Formula  Case  Theory  Remark  Core-level Zn 2p3/2 binding energy (from the vacuum level of the adsorbate-free surface, calibrated to one measured line) [eV]
ZnO(10-10) (wurtzite, clean surface)  surface Zn atom (bonded to 3 O, and to I of the adsorbate; level with the adsorbate-free surface's top heavy atom) beside reacted SiH2I2 (split into H2ISi (on O and Zn) and I (on Zn)), coverage 0.75 per nm²  r²SCAN ΔSCF on r²SCAN+rVV10 geometries  its lab check passed, but had no case like this; its calibration, in a metal, may not carry over; other products may be lower  1026.43